{"compound": "Ge•(Si₂Ge) dangling bond near the relaxed Si0.5Ge0.5(001)/SiO2 boundary", "system": "0.5 Å into the Si0.5Ge0.5 from interface 2, total charge 0, reaction: Ge-H + HF → Ge-F + H2", "method": "r²SCAN+rVV10", "remark": "one path at one site in one model; not checked against measurements", "forward barrier [eV]": 1.45}
{"compound": "O-site vacancy near the SiO2 (nitrided)/SiC (4H, polar faces) interface", "system": "5.6 Å into the amorphous SiO2 from interface 1, the Si face, (0001), of 4H-SiC against nitrided SiO2, total charge +1, reaction: Si-H-Si → Si-Si + H on a nearby anion", "method": "r²SCAN", "remark": "one path at one site in one model; not checked against measurements", "forward barrier [eV]": 2.56, "reverse barrier [eV]": 1.97, "reaction energy (final less initial state) [eV]": 0.59}